Computed values

When SeOH₂ (space group No. 29) (at 1.5 GPa) is calculated with rev-vdW-DF2 (remark: doubtful), the hole eff. mass (directional harmonic avg.) is 1.607 mₑ.